{"formula": "S4Se4Sn3Ti", "case": "ultrathin sheet", "xc": "revPBE", "remark": "doubtful", "electron affinity [eV]": 5.73}
{"formula": "InGaSe3 (indium gallium selenide)", "case": "ultrathin sheet", "xc": "DFT-r2SCAN", "remark": "doubtful", "electron affinity [eV]": 5.70}
{"formula": "ordered Cd0.75Zn0.25Br2", "case": "ultrathin sheet", "xc": "AM05", "electron affinity [eV]": 3.28}
{"formula": "Mg2ZnCl6 (magnesium zinc chloride)", "case": "ultrathin sheet", "xc": "DFT-PBEsol", "electron affinity [eV]": 3.29}
{"formula": "SSeSn", "case": "ultrathin sheet", "xc": "DFT-PBEsol", "remark": "doubtful", "electron affinity [eV]": 5.76}
{"formula": "In4Se3S", "case": "sheet, +1% biaxial strain in its plane", "xc": "DFT-PBE", "remark": "doubtful", "electron affinity [eV]": 4.64}
{"formula": "InI", "case": "sheet", "xc": "revPBE", "electron affinity [eV]": 2.60}
{"formula": "SnSe2", "case": "sheet", "xc": "DFT-HSE06", "electron affinity [eV]": 4.99}
{"formula": "MoCl3 (molybdenum chloride)", "case": "ultrathin sheet, in-plane strain: +3.6%, biaxial", "xc": "rSCAN", "electron affinity [eV]": 5.16}
{"formula": "HfMoRe2S4Se4", "case": "ultrathin sheet", "xc": "DFT (LDA)", "remark": "doubtful", "electron affinity [eV]": 4.64}
{"formula": "NaAlI4 (sodium aluminum iodide)", "case": "ultrathin sheet", "xc": "DFT-HSE06", "electron affinity [eV]": 3.81}
{"formula": "PtSSe", "case": "ultrathin sheet, in-plane strain: -0.8%, biaxial", "xc": "DFT-PBEsol", "remark": "doubtful", "electron affinity [eV]": 4.11}